DFT results

trigonal RhPCl$_{2}$ [P3m1, No. 156], 2D form, thickness of 2 layers | r²SCAN+rVV10 | cleavage energy E$_{cl}$: 0.32 J/m^2
In2Sb4Se4Te5 [Cm], sheet, 1 layer | rVV10 | cleavage energy E$_{cl}$: 0.41 J/m^2
rhombohedral nickel iodide NiI$_{3}$ [R-3, No. 148], 2D form, thickness of 2 layers | r²SCAN+rVV10 | cleavage energy E$_{cl}$: 0.25 J/m^2
HfSn4S9Se [Cm], sheet, 2 layers | r²SCAN+D3(BJ)-ATM | cleavage energy E$_{cl}$: 0.24 J/m^2
rhombohedral NiMnSTe [R3m, No. 160], 2D form, thickness 1 layer | r²SCAN+rVV10 (remark: doubtful) | cleavage energy E$_{cl}$: 0.37 J/m^2
monoclinic ordered W$_{0.2}$Mo$_{0.8}$S$_{0.8}$Se$_{1.2}$ [Cm, No. 8], 2D form, thickness of 2 layers | MACE-MPA-0+D3(BJ) (machine-learned potential) | cleavage energy E$_{cl}$: 0.52 J/m^2
monoclinic ordered Sn$_{0.6}$Ge$_{0.4}$S$_{0.4}$Se$_{1.6}$ [Cm, No. 8], 2D form, thickness of 2 layers | HSE06+D3 | cleavage energy E$_{cl}$: 0.24 J/m^2
orthorhombic GaSeF [Pnnm, No. 58], 2D form, thickness 1 layer | r²SCAN+D3(BJ) | cleavage energy E$_{cl}$: 0.38 J/m^2
HfZr2TiTe8 [P2/m], sheet, 2 layers | r²SCAN+D3(BJ) | cleavage energy E$_{cl}$: 0.40 J/m^2
rhombohedral tantalum selenide TaSe$_{2}$ [R-3m, No. 166], 2D form, thickness of 2 layers | optB88-vdW | cleavage energy E$_{cl}$: 0.42 J/m^2
monoclinic tin platinum oxide SnPt$_{2}$O$_{6}$ [C2/m, No. 12], 2D form, thickness of 2 layers | SevenNet-l3i5+D3(BJ) (machine-learned potential) | cleavage energy E$_{cl}$: 0.42 J/m^2
trigonal LaGeI [P-3m1, No. 164], 2D form, thickness of 2 layers | r²SCAN+D3(BJ)-ATM+SOC (remark: doubtful) | cleavage energy E$_{cl}$: 0.15 J/m^2
monoclinic TiHf$_{2}$S$_{4}$Se$_{2}$ [C2/m, No. 12], 2D form, thickness of 2 layers | r²SCAN+D3(BJ) | cleavage energy E$_{cl}$: 0.37 J/m^2
monoclinic palladium niobium sulfide PdNb$_{2}$S$_{6}$ [C2/m, No. 12], 2D form, thickness of 2 layers | optB88-vdW | cleavage energy E$_{cl}$: 0.47 J/m^2
Ti2SnPtSe8 [C2/m], sheet, 1 layer | HSE06+D3 | cleavage energy E$_{cl}$: 0.27 J/m^2
monoclinic PtS$_{2}$Cl$_{2}$ [C2/m, No. 12], 2D form, thickness of 3 layers | r²SCAN+D3(BJ) | cleavage energy E$_{cl}$: 0.31 J/m^2
BiIn3Te6 [P21/m], sheet, 2 layers | rVV10 | cleavage energy E$_{cl}$: 0.44 J/m^2
monoclinic VHf$_{3}$S$_{4}$Se$_{4}$ [Pm, No. 6], 2D form, thickness of 2 layers | r²SCAN+D3(BJ) | cleavage energy E$_{cl}$: 0.38 J/m^2
orthorhombic tin rhenium sulfide SnReS$_{4}$ [Pmma, No. 51], 2D form, thickness 1 layer | r²SCAN+rVV10 | cleavage energy E$_{cl}$: 0.87 J/m^2
rhombohedral Sr$_{2}$SeBr$_{2}$ [R-3m, No. 166], 2D form, thickness of 3 layers | HSE06+D3 | cleavage energy E$_{cl}$: 0.14 J/m^2
orthorhombic NbO$_{2}$I [Pnma, No. 62], 2D form, thickness of 2 layers | r²SCAN+D3(BJ) | cleavage energy E$_{cl}$: 0.26 J/m^2
hexagonal tantalum telluride TaTe$_{2}$ [P-6m2, No. 187], 2D form, thickness of 4 layers | r²SCAN+D3(BJ) (remark: doubtful) | cleavage energy E$_{cl}$: 0.45 J/m^2
NbWS2Te2 [Cm], sheet, 2 layers | r²SCAN+D3(BJ) | cleavage energy E$_{cl}$: 0.52 J/m^2
monoclinic SnNbS$_{2}$Se$_{2}$ [C2/m, No. 12], 2D form, thickness of 2 layers | SCAN+rVV10 | cleavage energy E$_{cl}$: 0.27 J/m^2